{"formula": "W at the Σ9 symmetric tilt GB in fcc Ir with boundary plane (221) and tilt axis [1-10]", "case": "replacing Ir, 1.13 solute atoms per nm²", "xc": "PBEsol + spin-orbit coupling + Landauer transport", "remark": "the same calculation in r2SCAN missed its lab check on pure metals' clean boundaries; may not be converged", "increase in resistance-area product over the clean boundary [fΩ m²]": 0.055, "ASR (area-specific resistance) [fΩ m²]": 0.726, "average reflection probability R [%]": 57.6, "areal Landauer conductance [×10¹⁵ S/m²]": 0.7935}
{"formula": "C at the Σ13 (510) symmetric tilt boundary with a [001] tilt axis in bcc tungsten", "case": "interstitial site, solute coverage 1.3 atoms/nm²", "xc": "PBEsol + spin-orbit coupling + Landauer transport", "remark": "the same calculation in r2SCAN missed its lab check on pure metals' clean boundaries; may not be converged", "increase in resistance-area product over the clean boundary [fΩ m²]": 0.033, "ASR (area-specific resistance) [fΩ m²]": 0.975, "average reflection probability R [%]": 44.2, "areal Landauer conductance [×10¹⁵ S/m²]": 0.4534}